Crystal & Symmetry & Theory & ΔH$_f$ [eV per atom] \\
\hline
Ge$_2$InSb$_3$Te$_4$Se$_4$ & Cm, No. 8 & PBEsol & -0.11 \\